Calculated properties

- amorphous In-Zn oxide (In:Zn = 1:3), In atom (bonded to 5 O at 2.07 to 2.17 Å), defect-free, quenched sample 2: r2SCAN with semicore states (remark: such values missed their lab check, which had only other elements; a learned potential made the glass) ¹¹⁵In quadrupole coupling C_Q (eQV_zz/h) -161 MHz
- aqueous Si-Si hydrolysis in SiGe modeled as the SiH(GeH₃)(SiH₃)-SiH₃ cluster, model with 3 extra explicit waters, reacting directly in pure water without forming an adduct: PBE0-D3(BJ)/SMD//B3LYP-D4 (remark: this method missed its lab check; the change with temperature is unreliable) base-10 logarithm of the per-bond Eyring rate (s⁻¹) in neat water at 80 °C -9.4, base-10 logarithm of the per-bond Eyring rate (s⁻¹) in neat water at 160 °C -6.8
- Si(001)-(2×1) slab with the remaining surface sites passivated by hydrogen, band of the antisymmetric deformation of SiH3 bonded to Si (mixed with the antisymmetric deformation of SiH3 bonded to Ge; 2 modes per cell) at the reacting site after the step Si2H6(g) → SiH3* + SiH3* (at neighbouring atoms of two dimers in one row (bare Si and bare Ge)), in-plane cell area of 2.4 nm²: rev-vdW-DF2 (remark: the product may have lower forms) mean harmonic wavenumber weighted by IR intensity 909 cm-1
- amorphous InGaZnO₄ generated with a cooling rate of 270 K/ps, O atom (neighbours Ga at 1.81 Å (which has 4 O), In at 2.09 Å (6 O), In at 2.14 Å (6 O)), quenched, defect-free, sample ID 6: HSE06 ΔSCF on r2SCAN geometries (remark: not checked against measurements; a learned potential made the glass) O 1s XPS binding energy shift vs. the mean over O atoms in the defect-free film -0.11 eV
- a 2-atom Pt cluster on W(110), lowest form found, unreacted with the surface: r2SCAN+rVV10 (remark: this method missed its lab check) average adatom–adatom binding energy per atom of the cluster, isolated-adatom reference (positive = attractive) 0.04 eV, energy cost of splitting off one atom as an isolated adatom 0.07 eV, formation energy per metal atom (reference: bulk metal) -0.81 eV, per-atom atomisation energy of the adsorbed cluster into gas-phase atoms, leaving the clean slab 6.92 eV
- wurtzite-type GaN with scandium substituted on 16.7% of the cation sites, (0001) film, in-plane biaxial strain 0%, a single quasi-random Ga₄₀Sc₈N₄₈ configuration: r2SCAN+rVV10 (remark: this method missed its lab check) high-frequency dielectric constant perpendicular to the c axis 5.59, ε∞,∥ 5.75
- interstitial H at the metastable form of the Σ5 (310)[001] symmetric tilt grain boundary in θ-CuAl2, Γ = 1/0.91 atoms/nm²: r2SCAN meta-GGA (remark: not checked against measurements; a lower structure may exist) segregation energy at the most stable site, relative to an interstitial site in bulk CuAl₂ (negative = favourable) -0.27 eV
- BH₃ on hydroxylated anatase TiO₂(001) with 4.7 terminal OH per nm², associative (non-dissociative) adsorption at 0.78 nm⁻²: rev-vdW-DF2//r2SCAN+rVV10 (remark: not checked against measurements; the real surface's reconstruction is left out; counts from the monomer, though the vapour can be largely dimers; at best metastable, as a reacted form is lower in r2SCAN+rVV10) adsorption energy, defined as E(adsorbate/surface) − E(surface) − E(free adsorbate) -1.16 eV
- Pt(111) with 0.9 Br per nm² on its terrace, etch step *PtBr + *Br → PtBr2(g) (the Pt is an adatom, and takes Br from the terrace), 1.07 nm² cell: transition-state theory on rev-vdW-DF2//r2SCAN+rVV10 (remark: not checked against measurements; a higher saddle may lie on the way; its electronic state is in doubt; the products lie above the transition state) log10 of the rate constant for crossing the barrier (in s⁻¹) at 25 °C 10.3, log10 of the rate constant for crossing the barrier (in s⁻¹) at 250 °C 11.3, log10 of the rate constant for crossing the barrier (in s⁻¹) at 600 °C 11.9
- added Cu atom in organosilicate glass (SiCOH), methyl-to-silicon ratio 2:3, total cell charge +2, mean over cells of the lowest-energy site: r2SCAN meta-GGA (remark: this method missed its lab check; the glass is a bond-switching model) distance from Cu to its nearest neighbor 1.94 Å
- Mg:Hf₀.₅Zr₀.₅O₂ in the antipolar Pbca phase, 3.12 cation% Mg, with compensating V_O on 1.56% of O sites, epitaxially strained to the (001) plane of the polar phase at 0% biaxial strain, in its own lowest-energy orientation, single Zr₁₆Hf₁₅MgO₆₃ SQS: r2SCAN meta-GGA (remark: not checked against measurements) energy difference from the polar Pca2_1 film, E − E_film(Pca2_1) -8.4 meV per formula unit
- an isolated pair of neutral Ag and Pt atoms, lowest electronic state found, relative to the separate atoms: scalar-relativistic PBE0 (remark: not checked against measurements; lacks spin-orbit coupling, which matters here) interaction energy at a separation of 1.1 Å 178.0 eV, interaction energy at a separation of 1.2 Å 115.0 eV, interaction energy at a separation of 1.3 Å 74.01 eV, interaction energy at a separation of 1.4 Å 47.31 eV, interaction energy at a separation of 1.5 Å 29.97 eV, interaction energy at a separation of 1.6 Å 18.61 eV
- amorphous SiO2 with 4.1 F per nm², Cl atom (bonded to Hf; one of 4 alike) of intact adsorbed HfCl4, coverage 0.69 per nm²: r2SCAN on r2SCAN+rVV10 geometries (remark: one small patch, and a learned potential made the glass; the surface is metastable, as it has a lower form) Q_Bader of Cl (ground state) -0.57 e, Cl Bader charge (core-hole state, incl. hole charge) 0.12 e, change in adsorbate Bader electron population from the ground state to the core-hole state (overestimates electron transfer) 0.05, range of initial-state Cl 2p3/2 core-level shifts among like atoms (max − min) 0.16 eV
- the aqueous cleavage of the Si-O bond of Si(CH3)3-OSiH3 (a cluster model of a low-k organosilicate) by H2O2 (keeping its O-O bond), 3 further explicit waters, etchant at 1 mol/L, associative path: r2SCAN-D4/SMD//B3LYP-D4 (remark: this method missed its lab check) G(reactant complex) − G(separated reactants) at 25 °C 27.1 kJ mol⁻¹, G_rel of the intermediate (adduct, 25 °C, separated reactants as reference) 122.9 kJ mol⁻¹, product-complex free energy at 25 °C, referenced to the free reactants 38.4 kJ mol⁻¹
- hydrogenated amorphous silicon nitride (SiN:H) with 20% H (modelled as Si44N62H26), reaction Si-N + NH3 → Si-NH2 + H-N of one molecule with one Si-N bond, at one 1.72 Å bond picked as typical, with the attacked Si bonded to 4 N, and the leaving N to 3 Si at angles of 123° and 147° to the bond: r2SCAN+rVV10 (remark: this method missed its lab check on reaction energies; the glass is a bond-switching model; other bonds change too; the attacked bond doesn't fully break) ΔGr (T = 25 °C, pi = 1 bar for every gas) 3.58 eV, ΔGr (T = 400 °C, pi = 1 bar for every gas) 4.27 eV, ΔGr (T = 900 °C, pi = 1 bar for every gas) 5.16 eV
- HfO2 in Pca21, C on Hf's site: DD-RSH-CAM (remark: a further charge may be stable; the carriers may be the host's own; a charge may not be stable) highest thermodynamically stable charge state 4 e
- gaseous GeEtCl, name: chloro(ethyl)germanium: B2GP-PLYP-D3(BJ)//ωB97X-D3(BJ) (remark: not checked against measurements) vertical ionization potential 8.80 eV, adiabatic ionization energy 8.42 eV, vertical first electron affinity 0.82 eV, adiabatic electron affinity EA_ad 1.04 eV, VDE (anion) 1.18 eV
- [SbCl₃(OH)]⁻ in aqueous solution, sawhorse structure, 2S + 1 = 1: B3LYP-D4/C-PCM with 12 explicit outer waters d_avg(Sb–Cl) 2.601 Å, Sb–O(H) bond length (avg.) 2.011 Å, number of solute–H···OH₂ hydrogen bonds to the outer waters 1, count of accepted hydrogen bonds from outer-sphere water 6
- PbTiO₃(001) thin-film capacitor (polar tetragonal P4mm phase) with TiN(001) electrodes at zero bias (short circuit), 17 cation planes thick, ending in TiO2, rock-salt TiN strained to fit the film, abrupt single-domain model: TASK on r2SCAN+rVV10 geometries (remark: the same calculation in r2SCAN+rVV10 missed its lab check; the electrode is strained by up to 8.1%; sensitive to the k-mesh; carriers spilled into the film in r2SCAN+rVV10, so barriers and fields reflect a pinned band edge, not the interface; includes any change in the interface's bonding) n-type SBH difference between polarization states (away from minus toward the electrode) 0.36 eV
- SiI₃ on Si-terminated HfSi(210) (b < c < a setting): optB88-vdW//rev-vdW-DF2 (remark: the same calculation in rev-vdW-DF2 missed its lab check; an adsorbate has partly split; some starts fell apart, so it may be short-lived) formation energy relative to HI(g), SiH₄(g) and H₂(g) -4.86 eV
- hydroxylated alpha-Al₂O₃ (0001) surface with 15.3 bridging OH groups per square nanometre, reaction O-H* + W(NtBu)2(NMe2)2 → O-W(NtBu)2(NMe2)* + HNMe2 (first ligand exchange), A = 1.37 nm² per surface cell: ωB97M-V//r2SCAN+rVV10 (remark: not checked against measurements; includes a rearrangement after desorption; other bonds change too) desorption energy E_des (gaseous product) -0.82 eV
- near-interfacial V_O in an amorphous Al₂O₃/InGaZn₄O₇ bilayer, both layers amorphous, interface 2, depth 3.9 Å into a-Al₂O₃, 4 aluminum neighbors: HISS (remark: one site in one model; shallow levels aren't counted; a nearby site is lower; a lower state of another sort isn't counted; a lower structure may be missing) stable charge state q for any EF in the a-InGaZn₄O₇ gap 2 e
- GaN, pair made of Mg replacing Ga and O replacing N, charge 0, atom: Mg with 3 N at 2.01 to 2.03 Å and 1 O at 2.05 Å, part of the defect: r2SCAN meta-GGA QTAIM atomic charge of Mg in the ground state 1.63 e
- amorphous Ga-Zn oxide (Ga:Zn = 5:1), O atom (neighbours Ga at 1.83 Å (which has 3 O), Ga at 1.87 Å (4 O), Zn at 1.89 Å (4 O); 3.31 Å from the defect) at an O vacancy (charge +1; the missing O was bonded to 3 Ga and 1 Zn; nearest metals Ga at 1.6 Å, Zn at 2.2 Å, Ga at 2.5 Å, Ga at 2.5 Å and Ga at 3.2 Å): LAK on r2SCAN geometries (remark: a learned potential made the glass; this form is never the stable one in HSE06) s-projected atomic spin population (PAW sphere) 0.006 electrons, p component of the local spin magnetization in the PAW sphere 0.058 electrons